Computed values

Compound, Space group, System, Theory, E(ε) − E(0) [meV per atom], Average in-plane stress (σxx + σyy)/2 (tensile > 0) [GPa]
GeSiO4, "Cmmm, no. 65", -2% biaxial strain in the (001) plane, rigid-ion Morse (force field), 11.38, -10.72